formula, space group, functional, result
Sc₄NiPt₃, "Pmmm, no. 47", r2SCAN, mean atoms-in-molecules (AIM) basin volume for Sc 10.3 Å3; mean atoms-in-molecules (AIM) basin volume for Ni 20.1 Å3; mean atoms-in-molecules (AIM) basin volume for Pt 25.6 Å3
K₃Ce₂ScSe₆, "C2/m, no. 12", HSE06, theoretical electronic band gap 2.78 eV
Cs₂MnNp₂Se₆, "C2/m, no. 12", HSE06, theoretical minimum direct band gap 1.88 eV
TiCuZnGa, "Pmmm, no. 47", r2SCAN, 4s orbital population per Ga atom (occupied states) 1.4; DOS-weighted average of E − EF over occupied Ga 4s states -6.61 eV; 4p orbital population per Ga atom (occupied states) 2.8; DOS-weighted average of E − EF over occupied Ga 4p states -3.16 eV
SrAgGe₂, "Pnma, no. 62", r2SCAN, 4d orbital population per Ag atom (occupied states) 9.8; DOS-weighted average of E − EF over occupied Ag 4d states -5.09 eV; 4s orbital population per Ge atom (occupied states) 1.5; DOS-weighted average of E − EF over occupied Ge 4s states -8.63 eV; 4p orbital population per Ge atom (occupied states) 3.3; DOS-weighted average of E − EF over occupied Ge 4p states -2.87 eV
Ra₂Ru₇O₁₈, "P1̄, no. 2", r2SCAN, average Bader charge of Ra 1.72 e; average Bader charge of Ru 2.00 e; average Bader charge of O -0.97 e
Sc2Rh5ZnSi2, P4/mbm, r2SCAN, 3p orbital population per Si atom (occupied states) 2.8; DOS-weighted average of E − EF over occupied Si 3p states -4.72 eV
LiTlCeBr₆, "P3̄1c, no. 163", r2SCAN+rVV10, theoretical spin-orbit-corrected direct band-gap energy 0.64 eV
CaIr₃Sn₂, "P6/mmm, no. 191", r2SCAN, principal component of the electric field gradient at the calcium site 0.19 ×10²¹ V/m²; EFG asymmetry (Ca) 0.00; abs(CQ) for Ca 0.185 MHz; position of the highest-frequency peak in the calcium NQR spectrum 0.040 MHz; principal component of the electric field gradient at the tin site -16.8 ×10²¹ V/m²; EFG asymmetry (Sn) 0.00
Zr₃Fe₂Ge₄, "C2/m, no. 12", HSE06, theoretical electronic band gap 0.00 eV
Ca₂PN₃, "Cmce, no. 64", r2SCAN, electron m* (∥ b) 0.41 m_0; electron effective mass along the c axis 0.67 m_0; effective mass of electrons along the crystallographic a axis 1.1 m_0
CaLa₂In, "P4/mmm, no. 123", r2SCAN, reflectance trough wavelength 610 nm; minimum reflectance of the dip 55 %